Computed values

bare W(110), trichloro(cyclopentadienyl)hafnium adsorbed on a full inhibitor layer of aniline (bound by aniline → C6H6N* + ½ H2; 2.0 per nm²), 1.48 nm² cell
functional: transition-state theory on rev-vdW-DF2//r2SCAN+rVV10
remark: not checked against measurements; the adsorbed precursor has a lower state, perhaps behind a barrier; with estimated vibrations
kB T² d ln k_des/dT for molecular desorption at 250 °C: 0.75 eV
log10 k_des (k_des in s⁻¹) for desorption of the intact molecule at 150 °C: 9.7
log10 k_des (k_des in s⁻¹) for desorption of the intact molecule at 250 °C: 11.4
log10 k_des (k_des in s⁻¹) for desorption of the intact molecule at 350 °C: 12.6

zinc-blende GaP (space group F-43m), Ru on Ga's site, net spin 2 μB at charge -1 and 3 μB at charge -2
functional: HSE06
remark: the spin is unsure; such values missed their lab check
energy released on relaxing charge state -1 from the equilibrium geometry of charge state -2 to its own: 0.18 eV
dimensionless Huang–Rhys coupling constant S for the defect relaxing in charge state -1 from its charge -2 geometry: 8.9
1D effective phonon energy ħΩ, charge -1, -1/-2 CCD: 18 meV
energy released on relaxing charge state -2 from the equilibrium geometry of charge state -1 to its own: 0.17 eV
dimensionless Huang–Rhys coupling constant S for the defect relaxing in charge state -2 from its charge -1 geometry: 8.7
1D effective phonon energy ħΩ, charge -2, -1/-2 CCD: 18 meV

zinc-blende AlSb, Sn replacing Sb, defect charge -1, concentration 1e20 cm⁻³, carrier-phonon scattering not included
functional: PBEsol (partly with r2SCAN force constants) + T-matrix and Boltzmann transport
remark: the same calculation in r2SCAN missed its lab check on dopants that give free carriers; the defect's scattering is probably a little low; the change in the bonds probably reaches beyond the atoms calculated
lattice thermal conductivity suppression (1 − κL/κL,0) at 300 K: 11 %
thermal resistivity increment ΔW (300 K): 3.1 m K/kW

Si on Hf's site in a stack of amorphous HfO2 between TiN(001) electrodes with 5.2 more O per nm², 3.1 Å from the electrode's outer plane at interface 1, in the amorphous HfO2, at a site bonded to 1 N + 7 O, 8.6×10¹³ per cm²
functional: LAK
remark: one site in one model; the defect moves or rebonds away from this site
Bader electrons gained by the electrode from the defect: -0.05
QTAIM atomic charge of Si: 3.34 e

hydroxylated m-HfO₂(1̄11) with terminal and bridging OH coverages of 2.3 and 2.3 nm⁻², adsorbed product of the step O-H* + SiMe3(NMe2) → O-SiMe3* + HNMe2, surface coverage 0.76 nm⁻²
functional: r2SCAN on r2SCAN+rVV10 geometries
remark: the product may have lower forms
change in vacuum level on adsorption (after minus before): -0.42 eV

Si(100)-(2×1) surface with every surface dimer terminated by one H per atom, etch step (*Si)2(*SiH)SiF + HF(g) → (*Si)(*SiH)SiF2 + *SiH (HF breaking the Si-Si back bond), surface area of 1.18 nm² per cell
functional: ωB97M-V//r2SCAN+rVV10
remark: not checked against measurements
initial-state adsorption energy E_ads (negative values indicate binding): -0.38 eV
reaction energy ΔEr from the isolated reactants to the product: -0.89 eV

an isolated pair of neutral Sr and Os atoms, lowest electronic state found, head-on collision, by centre-of-mass energy
functional: scalar-relativistic CCSD(T)
remark: not checked against measurements
r_min(E = 300 eV): 0.943 Å
r_min(E = 1000 eV): 0.703 Å

clean (100) surface of TiN, tricarbonyl(trimethylenemethane)ruthenium adsorbed on a full inhibitor layer of trimethoxy(propyl)silane (bound by Si(nPr)(OMe)3 → SiC5H13O2* + CH3O*; 1.7 per nm²), A = 1.78 nm² per cell
functional: r2SCAN+rVV10
remark: not checked against measurements; its electronic state is in doubt
molecular adsorption energy (negative if bound): -0.51 eV

Al₃Ti (space group I4/mmm, tetragonal), (211) slab, outer planes as cut: Ti/Al/Al/Al at depths of 0.0/0.4/0.8/1.3 Å, axes: 3.8 × 3.8 × 8.6 Å
functional: optB88-vdW//rev-vdW-DF2
remark: not checked against measurements
surface formation energy (at mid-range chemical potentials): 2.2 J/m²

single iridium adatom on a pseudomorphic rhodium monolayer on iridium (111)
functional: r2SCAN+rVV10
remark: this method missed its lab check on metal adatoms; the program warned about an electronic state; the added element's arrangement is assumed
adatom adsorption energy, E_ads = E(slab+atom) − E(slab) − E(atom): -5.173 eV

a C vacancy near the interface of SiO2 on 4H-SiC(11-20), 2.2 Å into the 4H-SiC from interface 2, at a site bonded to 4 Si
functional: HSE06
remark: one site in one model; the defect moves or rebonds away from this site; this method missed its lab check
thermodynamic transition level ε(+1/0) relative to the valence band maximum of amorphous SiO₂: 3.77 eV
trap depth below the conduction band of amorphous SiO₂, +1/0 transition: 3.71 eV

amorphous In-Ga-Zn oxide (In:Ga:Zn = 5:1:6), In atom (bonded to 6 O at 2.14 to 2.34 Å), defect-free, quenched sample 3
functional: r²SCAN
remark: such values missed their lab check, which had only other elements; a learned potential made the glass
¹¹⁵In NQCC (C_Q): -44 MHz
quadrupolar asymmetry parameter ηQ: 0.59